Compound, System, Method, Remark, Result
amorphous form of Ga2O3, "Ga atom (bonded to 4 O; 3.23 Å from the defect) at an O vacancy holding two H (charge +2; as one H on metal and a hydroxyl; the missing O was bonded to 3 Ga; nearest metals Ga at 1.8 Å, Ga at 1.9 Å, Ga at 2.4 Å, Ga at 3.1 Å and Ga at 3.5 Å)", LAK on r2SCAN geometries, such values missed their lab check; a learned potential made the glass, quadrupole coupling C_Q of ⁷¹Ga 14.4 MHz
amorphous oxide with a metal composition of In:Ga:Zn = 2:1:1, "Ga atom (bonded to 4 O at 1.81 to 1.94 Å), defect-free, melt-quenched sample 3", LAK on r2SCAN geometries, such values missed their lab check; a learned potential made the glass, quadrupole coupling C_Q of ⁷¹Ga 19.8 MHz
amorphous InGaZnO4 generated with a cooling rate of 3 K/ps, "Ga atom (bonded to 4 O; 2.83 Å from the defect) at interstitial H (charge -1; as H on metal; nearest metals In at 1.8 Å, Ga at 1.9 Å, Ga at 2.5 Å, Ga at 2.8 Å and In at 3.8 Å)", HSE06 on r2SCAN geometries, such values missed their lab check; a learned potential made the glass; usually not the lowest form at this charge; includes a lasting rearrangement of the glass, quadrupole coupling C_Q of ⁷¹Ga 16.3 MHz
"indium gallium oxide (amorphous, 1 In per 1 Ga)", "Ga atom (bonded to 4 O at 1.81 to 1.89 Å) (the lower in coupling of 2 such), defect-free, melt-quenched sample 2", LAK on r2SCAN geometries, such values missed their lab check; a learned potential made the glass, quadrupole coupling C_Q of ⁷¹Ga -26.0 MHz
amorphous oxide with a metal composition of In:Ga:Zn = 2:2:1, "Ga atom (bonded to 4 O at 1.82 to 1.88 Å), defect-free, melt-quenched sample 1", LAK on r2SCAN geometries, such values missed their lab check; a learned potential made the glass, quadrupole coupling C_Q of ⁷¹Ga 12.8 MHz
"indium gallium oxide (amorphous, 1 In per 5 Ga)", "Ga atom (bonded to 6 O; 3.68 Å from the defect) at interstitial H (charge -1; as H on metal; nearest metals Ga at 1.5 Å, Ga at 2.5 Å, In at 2.5 Å, Ga at 3.0 Å and Ga at 3.2 Å)", LAK on r2SCAN geometries, "such values missed their lab check; a learned potential made the glass; usually not the lowest form at this charge; includes a lasting rearrangement of the glass; the sign means little, as η is near 1", quadrupole coupling C_Q of ⁷¹Ga -7.6 MHz
amorphous In-Ga oxide (In:Ga = 1:2), "Ga atom (bonded to 5 O; 3.83 Å from the defect) at an O vacancy holding one H (charge -1; as H on metal; the missing O was bonded to 4 In; nearest metals In at 2.0 Å, In at 2.1 Å, In at 2.2 Å, In at 2.8 Å and Ga at 3.3 Å)", r²SCAN, "such values missed their lab check; a learned potential made the glass; metals trap two of the electrons, and in HSE06 such forms are almost never as stable as charge +1; the sign means little, as η is near 1", quadrupole coupling C_Q of ⁷¹Ga -8.7 MHz; field-gradient asymmetry η 0.95
amorphous oxide with a metal composition of In:Ga:Zn = 1:3:2, "Ga atom (bonded to 5 O; to 6 O without the defect; 3.88 Å from the defect) at interstitial H (charge -1; as H on metal; nearest metals In at 1.8 Å, Zn at 2.0 Å, In at 2.8 Å, Ga at 2.9 Å and Zn at 3.2 Å)", LAK on r2SCAN geometries, such values missed their lab check; a learned potential made the glass; usually not the lowest form at this charge, quadrupole coupling C_Q of ⁷¹Ga 20.1 MHz
amorphous In-Ga-Zn oxide (In:Ga:Zn = 4:1:1), "Ga atom (bonded to 5 O; 3.43 Å from the defect) at an O vacancy (charge +2; the missing O was bonded to 3 In and 1 Zn; nearest metals In at 2.4 Å, In at 2.4 Å, In at 2.5 Å, Zn at 2.5 Å and Zn at 3.2 Å)", HSE06 on r2SCAN geometries, "such values missed their lab check; a learned potential made the glass; the sign means little, as η is near 1", quadrupole coupling C_Q of ⁷¹Ga -12.6 MHz
amorphous oxide with a metal composition of In:Ga:Zn = 3:1:2, "Ga atom (bonded to 4 O; to 5 O without the defect; 2.18 Å from the defect) at an O vacancy (charge +2; the missing O was bonded to 3 In and 1 Ga; nearest metals Ga at 2.2 Å, In at 2.3 Å, In at 2.4 Å, In at 2.5 Å and Zn at 3.2 Å)", LAK on r2SCAN geometries, "such values missed their lab check; a learned potential made the glass; the sign means little, as η is near 1", quadrupole coupling C_Q of ⁷¹Ga -13.8 MHz
amorphous oxide with a metal composition of In:Ga:Zn = 4:2:3, "Ga atom (bonded to 4 O at 1.84 to 1.96 Å), defect-free, melt-quenched sample 5", HSE06 on r2SCAN geometries, such values missed their lab check; a learned potential made the glass, quadrupole coupling C_Q of ⁷¹Ga 14.8 MHz
amorphous Ga-Zn oxide (Ga:Zn = 5:1), "Ga atom (bonded to 5 O; 2.75 Å from the defect) at an O vacancy holding one H (charge -1; as H on metal; the missing O was bonded to 3 Ga; nearest metals Ga at 1.5 Å, Ga at 1.7 Å, Ga at 2.1 Å, Ga at 3.2 Å and Ga at 3.4 Å)", HSE06 on r2SCAN geometries, "such values missed their lab check; a learned potential made the glass; metals trap two of the electrons, and in HSE06 such forms are almost never as stable as charge +1", quadrupole coupling C_Q of ⁷¹Ga 19.5 MHz